First-principles data

* GaGdCs₂O₄ (I-4): r²SCAN V/N 21.0 A^3/atom
* AuI2Cl (P21/m): r2SCAN+rVV10 V/N 31.8 A^3/atom
* chalcopyrite MgSiN2 (I-42d): PBE V/N 10.8 A^3/atom
* TaMnO₃F (P2₁): r2SCAN+U V/N 12.2 A^3/atom
* Re₂WB₆ (Cmcm): r²SCAN V/N 9.2 A^3/atom
* K4V7O16 (Cm): r2SCAN+U V/N 18.4 A^3/atom
* Sc2CoNi2Si5 (Ibam): r²SCAN V/N 13.7 A^3/atom
* BiCaLi (Pnma): r2SCAN+rVV10 V/N 25.6 A^3/atom